DFT results

band alignment in G0W0 (on r²SCAN's bands) run on SnP2O7 (tin(IV) pyrophosphate) (space group P63/m), (10-10) slab finished: G0W0 ionization potential = 10.78 eV, G0W0 electron affinity of the most stable surface = 2.75 eV